r2SCAN predicts that a two-dimensional crystal of HfSnTe8Zr2 (remark: doubtful) has a N(E) within ~0.2 eV of E_F of 0.260 states/eV per atom.
PBEsol gives CsSe6Te2 [R-3m] a calculated electronic band gap of 0.0 eV.